| crystal | case | theory | remark | log10(k∞,max/s⁻¹) at 200 °C | log10(k∞,max/s⁻¹) at 300 °C | log10(k∞,max/s⁻¹) at 400 °C |
|---|---|---|---|---|---|---|
| gas-phase reaction B(CH2tBu)Cl2 → BCl2 + CH2tBu | - | a collision-limit estimate on r2SCAN-D4//PBE0-D3(BJ) | not checked against measurements | -22.9 | -15.3 | -10.0 |
| gas-phase reaction Cu(nacnac)(CNMe) → Cu(nacnac) + CNMe | CNMe: methyl isocyanide, nacnac: N,N'-dimethyl-2,4-pentanediiminato | a collision-limit estimate on ωB97M(2)//PBE0-D3(BJ) | not checked against measurements | -0.6 | 2.5 | 4.7 |
| gas-phase reaction GeH3Me → GeH2Me + H | - | a collision-limit estimate on PBE0-D3(BJ) | not checked against measurements | -20.5 | -13.9 | -9.2 |
| gas-phase reaction TiCl2(NMe2)2 → TiCl2(NMe2) + NMe2 | - | a collision-limit estimate on ωB97M-V//PBE0-D3(BJ) | not checked against measurements; unsure, as CCSD(T) disagrees | -12.5 | -7.0 | -3.1 |